Within r2SCAN ΔSCF on r2SCAN+rVV10 geometries, a Ta atom (bonded to 5 Cl, and to O of the surface) of intact adsorbed TaCl5 on HfO$_2$(001) (monoclinic, clean surface) (θ = 0.95 nm⁻²) (remark: its lab check passed, but had no case like this; the surface is metastable, as it has a lower form; its calibration, in a metal, may not carry over; at best metastable, as a reacted form is lower; less sure for a transition metal in a compound) is found to have a core-level Ta 4f7/2 binding energy (from the vacuum level of the adsorbate-free surface, calibrated to one measured line) of 32.51 eV. Within HSE, Tc on the In site in c-indium oxide (charge +1, spin 3/2, on the In site with 6 O at a mean 2.18 Å, about S6 symmetry, nucleus: Tc with 6 O at 2.04 Å, part of the defect and with the most spin) is found to have a net spin on the atom (in its Voronoi cell) of 2.481 electrons, a net s spin on the atom (in its PAW sphere) of 0.012 electrons, a net p spin on the atom (in its PAW sphere) of 0.008 electrons, a net d spin on the atom (in its PAW sphere) of 2.338 electrons and a net f spin on the atom (in its PAW sphere) of 0.002 electrons. Cu on the Hf site in zircon-type hafnium silicate (each chemical potential set to the energy per atom of the pure element) was studied in rev-vdW-DF2 with HSE06 band edges (remark: not checked against measurements), where its formation energy with Fermi level in mid gap equals 9.82 eV and its most stable charge with Fermi level in mid gap equals -2 e. Within harmonic transition-state theory on rev-vdW-DF2, the reaction Pt(CH3)2(CO)2* → Pt(CH3)(CO)2* + CH3* on Si-terminated PtSi(011) (axes b < a < c) precovered with 3.8 CH3 per nm² (A = 1.58 nm²) (remark: this method missed its lab check on clean surfaces' barriers; may be too fast, as any rise to the separated fragments isn't counted) is found to have a log10 of the forward rate constant in s⁻¹ (200 °C) of 8.9, a log10 of the forward rate constant in s⁻¹ (300 °C) of 9.5, a log10 of the forward rate constant in s⁻¹ (400 °C) of 9.9 and a log10 of the reaction probability per collision from the gas (300 °C, if the layer doesn't block it) of 0.0. Within r2SCAN on r2SCAN+rVV10 geometries, a C atom (in a molecule with no bond to the surface; bonded to 3 H and C) of intact adsorbed Si(nPr)(OMe)3 on α-cristobalite SiO$_2$(101) slab terminated by 2.4 Me3SiO and 2.4 OH groups per nm² of surface (θ = 0.61 nm⁻²) (remark: one of several forms of this termination) is found to have a Bader charge of C (ground state) of 0.07 e, a Bader charge of C (with the core hole, counting its charge) of -1.09 e and an adsorbate's gain of Bader electrons with the core hole (which overstates the charge transfer) of 0.04. An O atom (bonded to 1 Ga and 3 Zn; to 1 Ga and 2 Zn without the defect; 3.73 Å from the defect) at interstitial H (charge +1; as a hydroxyl; nearest metals Zn at 2.4 Å, Zn at 2.4 Å, Zn at 2.4 Å, Ga at 2.6 Å and Zn at 2.8 Å) in non-crystalline Ga-Zn oxide of metal composition Ga:Zn = 1:2 was studied in HSE06 on r2SCAN geometries (remark: such values missed their lab check; a learned potential made the glass; includes a lasting rearrangement of the glass), where its quadrupole coupling C_Q of ¹⁷O equals -2.37 MHz. Within DD-PBE0 on HSE06 geometries, a complex of Ga on the Al site and Ca on the Al site in w-aluminum nitride (charge 0, spin 1/2, about C1 symmetry, nucleus: Ca with 5 N at 2.18 to 2.92 Å, part of the defect, 2.22 Å from the atom with the most spin) is found to have a quadrupole coupling eQVzz/h of ⁴³Ca of -3.97 MHz and a net spin on the atom (in its Voronoi cell) of 0.047 electrons. Within LAK on r2SCAN geometries, an O atom (bonded to 1 Ga and 2 Zn; 2.54 Å from the defect) at an O vacancy with one H 2.2 Å away (charge -1; as H on metal; the missing O was bonded to 3 Ga; the metals nearest to the vacant site are Ga at 1.6 Å, Ga at 1.6 Å, Ga at 2.5 Å, Ga at 3.2 Å and Ga at 3.3 Å) in amorphous mixed oxide of indium, gallium and zinc in the atomic proportions 1:3:2 (remark: such values missed their lab check; a learned potential made the glass; metals trap two of the electrons, and in HSE06 such forms are almost never as stable as charge +1; the sign means little, as η is near 1) is found to have a quadrupole coupling C_Q of ¹⁷O of 4.17 MHz. Vanadium (V, which isn't a vacancy) on Ag's site next to a vacancy of Ag in Ag (Fm-3m) (in the lowest form on its migration path) was studied in RPBE (remark: a rival form or path lies close; the same calculation in PBEsol missed its lab check), where its lowest principal value of the elastic dipole (positive if it expands the crystal) equals -2.8 eV, its middle principal value of the elastic dipole (positive if it expands the crystal) equals -2.7 eV and its highest principal value of the elastic dipole (positive if it expands the crystal) equals -2.7 eV. the reaction Cu(acac)2* + H* → Cu(acac)* + Hacac* on Al/Cu-terminated η2-CuAl(001) (axes b < c < a) (Hacac: acetylacetone (enol), acac: acetylacetonate) was studied in RPBE//rev-vdW-DF2 (remark: the path's real top is probably higher; only an estimate, as no saddle converged), where its activation barrier from the separately adsorbed reactants equals 1.59 eV. SiH(CH$_3$)$_3$* dissociation into SiH(CH$_3$)$_2$* and CH$_3$* on Cu(111) was studied in rev-vdW-DF2 (remark: this method missed its lab check; a lower path, on which other bonds change too, may exist; only an estimate, as no saddle converged), where its activation barrier from the adsorbed reactant equals 1.16 eV and its energy of the transition state relative to the gas-phase reactant equals 0.61 eV. Within HSE06 on r2SCAN geometries, the Fd-3m germanium host with vanadium impurities at 3.12% occupancy of the Ge site (1.4×10²¹ cm⁻³) (non-SOC calculation, ordered array of neutral impurities, host at its undoped r2SCAN lattice constants, conduction band edge defined at L) (remark: not checked against measurements; unreliable, as the coarse k-mesh may polarize the carriers falsely) is found to have a magnetic moment per dopant of 3 μB, a magnetic moment on V of 2.37 μB and a magnetic moment on V's neighbors of -0.02 μB. Within DD-r2SCAN, Cr on the La site in hexagonal lanthanum oxide (P$\bar{3}$m1) (net magnetization 4 μB (q = -1), 5 μB (q = -2), metastable geometry for q = -1) (remark: one charge is never the lowest (negative U); the spin is unsure) is found to have a mass-weighted displacement ΔQ between the charge states (-1/-2) of 3.77 amu^½ Å and a largest displacement of an atom between the charge states (-1/-2) of 0.37 Å. An O atom (bonded to 3 In; to 4 In without the defect; 3.31 Å from the defect) at interstitial H (charge -1; as a hydroxyl; nearest metals Zn at 2.4 Å, In at 2.6 Å, In at 2.9 Å, In at 3.0 Å and In at 3.0 Å) in non-crystalline In-Zn oxide of metal composition In:Zn = 5:1 was studied in HSE06 on r2SCAN geometries (remark: such values missed their lab check; a learned potential made the glass; the structure isn't a minimum in HSE06; it may ionize in a larger cell; metals trap two of the electrons, and in HSE06 such forms are almost never as stable as charge +1; includes a lasting rearrangement of the glass), where its quadrupole coupling C_Q of ¹⁷O equals 4.11 MHz. Within harmonic transition-state theory on RPBE//rev-vdW-DF2, the reaction Al(N(CH3)2)2(acac)* → Al(N(CH3)2)(acac)* + N(CH3)2* on Al/Ru-terminated RuAl(110) (acac: acetylacetonate) is found to have a log10 of the backward rate constant in s⁻¹ (300 °C, per site at unit coverages) of -2.2 and a log10 of the reaction probability per collision from the gas (300 °C) of -18.2. Within HSE, N on the O site in cubic yttrium oxide (net magnetization 1 μB (q = +4), 2 μB (q = +3), metastable geometry for q = +3) (remark: it has rearranged away from the named sites; one charge is never the lowest (negative U); a lower electronic state was found; from an extrapolated curve; such barriers missed their lab check, and real ones can be far lower) is found to have a classical capture barrier from the configuration-coordinate curves (electron capture at charge +4) of 0.76 eV. the reaction Al(CH3CH(CH2)CH3)Cl2* → Al(CH3CH(CH2)CH3)Cl* + Cl* on Al-terminated D023-ZrAl3(110) was studied in rev-vdW-DF2 (remark: this method missed its lab check), where its activation barrier from the adsorbed reactant equals 0.12 eV and its energy of the transition state relative to the gas-phase reactant equals -1.98 eV. A complex of Li on the Zn site and Al on the Zn site in cubic zinc selenide (defect charge of 0) was studied in r²SCAN (remark: such values missed their lab check, which had only other elements), where its initial-state Se 3d binding-energy shift from the perfect crystal (one atom 1.4 Å from the defect's centre) equals -0.10 eV, its initial-state Se 3d binding-energy shift from the perfect crystal (mean over 2 atoms 3.1 Å from the defect's centre) equals 0.33 eV, its initial-state Se 3d binding-energy shift from the perfect crystal (mean over 2 atoms 3.2 Å from the defect's centre) equals -0.52 eV, its initial-state Zn 2p binding-energy shift from the perfect crystal (mean over 4 atoms 3.5 Å from the defect's centre) equals 0.01 eV, its initial-state Se 3d binding-energy shift from the perfect crystal (one atom 4.2 Å from the defect's centre, the lower in value of 2 sorts there) equals -0.58 eV and its initial-state Se 3d binding-energy shift from the perfect crystal (one atom 4.2 Å from the defect's centre, the higher in value of 2 sorts there) equals 0.38 eV. Within PBEsol on r2SCAN geometries, Ag_i in amorphous Ga$_2$O$_3$ (charge +2, Fermi level at the gap centre, ⟨lowest-energy site⟩ averaged over the simulation cells) (remark: not checked against measurements; a learned potential made the glass) is found to have a solution energy (against bulk Ag) of 0.89 eV and a solution energy (against a free Ag atom) of -2.20 eV. Within HSE06 on r2SCAN+rVV10 geometries, vacancy-compensated Pr-doped Pca2₁ Hf$_{0.5}$Zr$_{0.5}$O$_2$, Pr on 6.25% of cation sites and vacancies on 1.56% of O sites (fully relaxed, one Hf$_{15}$Zr$_{15}$Pr$_2$O$_{63}$ SQS, uniform switching through the tetragonal P4_2/nmc structure) (remark: the tetragonal structure is distorted; 4f levels left out) is found to have a computed band gap (at the transition state) of 5.34 eV. An In atom (bonded to 5 O; 3.38 Å from the defect) at an O vacancy with one H 2.5 Å away (charge -1; as H on metal; the missing O was bonded to 1 In and 3 Zn; the metals nearest to the vacant site are In at 1.6 Å, Zn at 1.8 Å, Zn at 1.8 Å, Zn at 2.1 Å and In at 3.4 Å) in non-crystalline In-Zn oxide of metal composition In:Zn = 1:2 was studied in LAK on r2SCAN geometries (remark: such values missed their lab check, which had only other elements; a learned potential made the glass; it may ionize in a larger cell; metals trap two of the electrons, and in HSE06 such forms are almost never as stable as charge +1), where its quadrupole coupling C_Q of ¹¹⁵In equals -265 MHz. Within ωB97M-V//ωB97X-D3(BJ), the gas-phase oxidative addition RhH(CO)3 + Cl2 → RhHCl2(CO)3 (remark: this method missed its lab check on transition metals' reaction enthalpies; the path may end in a higher isomer of the product) is found to have a reaction enthalpy at 298 K of -216.6 kJ/mol, a Gibbs energy of reaction at 100 °C and 1 bar of -158.9 kJ/mol, a Gibbs energy of reaction at 200 °C and 1 bar of -142.8 kJ/mol, a Gibbs energy of reaction at 300 °C and 1 bar of -126.8 kJ/mol and a Gibbs energy of reaction at 400 °C and 1 bar of -110.8 kJ/mol. Within r²SCAN, an O atom (bonded to 3 In and 1 Zn; to 4 In and 1 Zn without the defect; 3.30 Å from the defect) at an O vacancy (charge 0; the missing O was bonded to 3 In; nearest metals In at 2.0 Å, In at 2.3 Å, In at 2.6 Å, Zn at 3.2 Å and Zn at 3.3 Å) in non-crystalline In-Zn oxide of metal composition In:Zn = 1:1 (remark: such values missed their lab check; a learned potential made the glass; it may ionize in a larger cell) is found to have a quadrupole coupling C_Q of ¹⁷O of -2.30 MHz and a field-gradient asymmetry η of 0.29. Within HSE06 on r2SCAN geometries, F_N at an a-type edge threading dislocation in gallium nitride (GaN) (P6$_3$mc) (Burgers vector 1/3⟨11-20⟩, line along [0001], glide plane (1-100), core structure: 5/7 ring, one defect per 10.4 Å of line) (remark: the same calculation in r2SCAN missed its lab check in Si) is found to have a binding energy to the dislocation (positive if they attract, Fermi level 1.6 eV above the valence band) of 2.42 eV and a binding energy to the dislocation (positive if they attract, Fermi level 2.8 eV above the valence band) of 4.58 eV. a dopant–vacancy pair (Al on the Hf site, O vacancy) at the head-to-tail 90° (011) domain wall in the Pca21 phase of HfO$_2$ (a twin that exchanges b and c, by the operation (a,c,b), charge +1, defect at (0.5, 0, 0.5) and (0.25, -0.25, 0.75) of the non-polar parent's cell, 3-fold O site, one defect per 74 Å² of wall) was studied in LDA on r2SCAN+rVV10 geometries (remark: not checked against measurements; the periodic cell distorts the wall's potential step; the wall slides freely from some places; uncorrected for its images' field, which can attract the wall), where its binding energy to the wall (positive if they attract) equals 0.481 eV. Co (P63/mmc) (under a constant hydrostatic pressure of 4 GPa, in tension along [0001], other stresses relaxed, stress and strain counted from the hydrostatic state) was studied in RPBE (remark: past the first instability in PBEsol), where its true tensile stress (at 27.5% tensile strain) equals 36.2 GPa, its true tensile stress (at 30% tensile strain) equals 36.2 GPa, its true tensile stress (at 32.5% tensile strain) equals 35.9 GPa, its true tensile stress (at 35% tensile strain) equals 35.5 GPa and its true tensile stress (at 37.5% tensile strain) equals 35.0 GPa. cubic SrTiO$_3$ (Pm-3m) with a 12.5% Nb fraction on the Ti sublattice (2.1×10²¹ cm⁻³) (neutral dopants arranged periodically, fixed undoped r2SCAN cell, without spin-orbit interaction) was studied in r²SCAN (remark: not checked against measurements; forms that distort the whole host were lower), where its number of free electrons per dopant equals 1. An ordered alloy with arsenic at a site fraction x = 1/16 on the germanium sublattice of germanium (Ge) (Fd$\bar{3}$m) (electrically neutral F$\bar{4}$3m cell of Ge$_{15}$As, shear loading along [11$\bar{2}$] on (111), fully relaxed apart from the imposed shear) was studied in GGA-PBEsol (remark: not checked against measurements; earlier instabilities weren't tested), where its ideal shear strength (first peak of the true stress) equals 3.96 GPa, its engineering shear strain at the peak stress equals 28 % and its change in the ideal shear strength from the pure host's equals -16.4 %. A Ni atom (in C5H5Ni; bonded to 2 C, and to 3 N of the surface) of the adsorbed product of the step N-H* + NiCp2 → N-Ni(C5H5)* + CpH on β-Si3N4(0001) with 6.0 NH2 and 6.0 NH per nm² (coverage 0.67 per nm²) was studied in r2SCAN ΔSCF on r2SCAN+rVV10 geometries (remark: not checked against measurements; the product may have lower forms; less sure, as electrons probably drifted into a level that the hole pulls down; functionals disagree widely; less sure for a transition metal in a compound), where its core-level Ni 2p3/2 binding-energy shift (relative to Ni bonded to 4 C in gaseous Ni(CO)4) equals -4.69 eV and its final-state (screening) part of the Ni 2p3/2 shift (relative to Ni bonded to 4 C in gaseous Ni(CO)4) equals -0.65 eV. Disorder due to antisite defects in iron disilicide (FeSi$_2$) (P4/mmm) (chemical long-range order 0.74 (1 ordered, 0 random), started with aligned moments, no lattice vibrations, averaged over all directions, both spin channels combined as parallel resistors) was studied in r2SCAN + Kubo-Greenwood on PBEsol geometries (remark: not checked against measurements; spin mixing could raise it; the true value may be far higher, owing to localization; the host has few or slow carriers, so it may be off severalfold; not fully relaxed; this functional tends to overestimate metals' moments), where its residual resistivity equals 381 μΩ cm. Ru on the Zr site in PZT 50/50 (Pb$_2$ZrTiO$_6$) (R3m) (each chemical potential set to the energy per atom of the pure element) was studied in HSE (remark: a hybrid suits this metal reservoir poorly; not checked against measurements), where its formation energy with Fermi level in mid gap equals 7.80 eV, its most stable charge with Fermi level in mid gap equals 0.00 e, its formation energy with Fermi level at valence band top (charge +3) equals 5.64 eV, its formation energy with Fermi level at valence band top (charge +2) equals 5.90 eV, its formation energy with Fermi level at valence band top (charge +1) equals 6.25 eV and its formation energy with Fermi level at valence band top (charge 0) equals 7.80 eV. the Ru(0001)/double-layer graphene coincidence interface containing Mn (substitution at the most open Ru site, coverage one solute per 0.82 nm², 13:16 surface-cell coincidence, twist 13.9°, graphene strained -1%/-1%) was studied in r2SCAN+rVV10 (remark: not checked against measurements; an idealized interface, with no sites tried inside the graphene), where its segregation energy from a substitutional site in bulk Ru (negative if bound) equals -0.70 eV.